Crystal & Space group & Case & Theory & Result \\
\hline
Ni17BeGe6 & P4/nmm & (100) surface, no spin & DFT (r2SCAN) & surface energy per unit area 2.29 J/m^2 \\
Ca2BeN2 & I4/mmm & temperature: 300 & Boltzmann equation in PET-MAD, on a structure that the potential relaxed and DFT didn't & MLIP-BTE fraction of phonon thermal conductivity arising from intermode tunneling at 300 K 1.28 %; fraction of the scattering of heat-carrying phonons arising from four-phonon (4ph) processes at 300 K in a Boltzmann transport calculation with a machine learning interatomic potential (MLIP) 9.1 %; phonon mean free path at 50% cumulative lattice thermal conductivity at 300 K (BTE, machine-learning potential) 26.5 nm; κ$_{L}$ along a at 300 K (MLIP, BTE) 15.00 W/(m K); MLIP-BTE κ$_{l}$ ∥ b at 300 K 15.00 W/(m K); c-axis κ$_{lat}$ at 300 K from Boltzmann transport with a machine-learned force field 12.42 W/(m K) \\
Hf$_{2}$Pt$_{2}$InAs & I$\bar{4}$2d & - & DFT (r2SCAN) & magnetic moment 0.00 μ_B/atom \\
Li$_{2}$LuScCO$_{2}$ & P2$_{1}$/m & - & DFT (r2SCAN) & bulk modulus 129 GPa \\